Simulation summary

* ordered Sr2Al2.5Ga0.5 (Amm2): PBEsol (remark: doubtful: the cell and its end members may not have kept one structure) energy of mixing from Sr2Ga3 and Sr2Al3 in the Cmcm structure 5.787 meV/atom